Simulation summary

formula & symmetry & theory & result \\
\hline
Al8Pt6Mg & R-3, #148 & r2SCAN meta-GGA & reflectance dip wavelength 570 nm; reflectivity at the dip 38 % \\
HfS2 & Fd-3m & r2SCAN meta-GGA & S quadrupolar coupling magnitude 2.43 MHz; highest nuclear quadrupole resonance frequency of sulfur 1.21 MHz \\